Computed values

formula  space group  case  theory  average DOS within approximately ±0.2 eV of the Fermi level [states/eV per atom]
WRu12(001) slab  No. 204  thickness t = 3.6 Å  PBEsol  1.355